Q: What does r2SCAN give for GaB2As3 (P63mc) (+0.5% biaxial strain in the (0001) plane)?
A: The perpendicular strain ε⊥ along the (0001) normal is -0.102 %.

Task: estimate the HSE06 result for ordered Ga0.25Al0.75Sb0.25As0.75 (P3m1) (+2.4% biaxial strain in the (0001) plane).
Answer: perpendicular strain ε⊥ along the (0001) normal -0.965 %

Q: What does r2SCAN give for V8Ga4BC3 (R3m) (-0.8% biaxial strain in the (0001) plane)?
A: The perpendicular strain ε⊥ along the (0001) normal is 0.534 %.

Task: estimate the r2SCAN result for Zr2GeC MAX phase (+0.75% biaxial strain in the (0001) plane).
Answer: perpendicular strain ε⊥ along the (0001) normal -0.545 %